Simulation summary

At the PET-MAD-S 1.6 (machine-learned potential) level, a neutral V_{Zn} center in MgCd2ZnO4 [#10] (pure-element reservoirs, 32-atom supercell) shows a formation enthalpy of 5.45 eV.
According to DFT-PBEsol, a neutral H_{i} center in La3GeN [#12] (pure-element reservoirs, 30-atom supercell) has a formation enthalpy of -0.30 eV.
At the SevenNet-0 (machine-learned potential) level, a neutral S_{W} center in K3WS4 [#217] (pure-element reservoirs, 32-atom supercell) shows a formation enthalpy of 3.44 eV.
According to r2SCAN+rVV10, a neutral Cr_{P} center in LaCrP2O8 [#147] (pure-element reservoirs, 36-atom supercell) (remark: doubtful: the run may have ended in a false, metastable or unconverged electronic or spin state) has a formation enthalpy of 3.02 eV.
At the DFT (LDA) level, a neutral Ge_{i} center in Ge5Si7 [#115] (48-atom cell, Ge-rich growth conditions) (remark: doubtful: it includes the strain energy of another functional's geometry) shows a formation enthalpy of 3.32 eV.
According to r2SCAN+D3(BJ)-ATM, a neutral N_{i} center in Zr6NO2 [#58] (pure-element reservoirs, 36-atom supercell) has a formation enthalpy of -3.32 eV.
At the DFT-PBEsol level, a neutral V_{O} center in Sr2TiOsO6 [#225] (pure-element reservoirs, 40-atom supercell) shows a formation enthalpy of 4.82 eV.
According to DFT-PBEsol, a neutral Ca_{Au} center in CaPtAuAl2 [#129] (pure-element reservoirs, 30-atom supercell) has a formation enthalpy of 1.53 eV.
At the DFT-PBEsol level, a neutral Pd vacancy (next to 2 Ag, 8 Pd and 2 Pt) in PtPd6Ag [P4/mmm] (32-atom cell, from the pure elements) shows a formation enthalpy of 1.43 eV.
According to TM, a neutral Pd-on-Hf antisite (next to 6 Hf, 4 Pd and 5 Si) in Hf3PdNiSi3 [Amm2] (48-atom cell, from the pure elements) (remark: doubtful: it includes the strain energy of another functional's geometry) has a formation enthalpy of 1.71 eV.
At the r2SCAN+D3(BJ) level, a neutral Ti_{Pd} center in Ti2PdCu2 [#129] (pure-element reservoirs, 40-atom supercell) shows a formation enthalpy of 2.04 eV.
According to DFT-r2SCAN, a neutral V_{Mg} center in CaMg2MnSe4 [#69] (pure-element reservoirs, 32-atom supercell) has a formation enthalpy of 3.56 eV.
According to rVV10, a neutral Se vacancy (site 2 of 3) in Hf4SSe3Te4 [Pm] (24-atom cell, from the pure elements) has a formation enthalpy of 3.90 eV.
At the DFT-HSE06 level, a neutral Ir vacancy (site 3 of 4) in W2Ir9Pt [P4/mmm] (48-atom cell, from the pure elements) (remark: doubtful: it includes the strain energy of another functional's geometry) shows a formation enthalpy of 3.41 eV.
According to SevenNet-l3i5 (machine-learned potential), a neutral Sb-on-In antisite (site 3 of 4) in In3As2Sb [Pmm2] (24-atom cell, from the pure elements) has a formation enthalpy of 1.21 eV.
According to DFT-HSE06, a neutral Sr vacancy in SrNiSn2Ge [I4mm] (25-atom cell, from the pure elements) (remark: doubtful: it includes the strain energy of another functional's geometry) has a formation enthalpy of 2.94 eV.